tetragonal AuInSn [No. 131] / r²SCAN+SOC / density of states within about 0.4 eV of the Fermi level: 0.337 states/eV per atom
orthorhombic FePt [No. 51], neutral platinum vacancy, 32 atoms/cell / PBEsol / density of states within about 0.4 eV of the Fermi level: 0.888 states/eV per atom / net spin moment of the cell: 0.097 μB / largest spin moment on one atom: 2.855 μB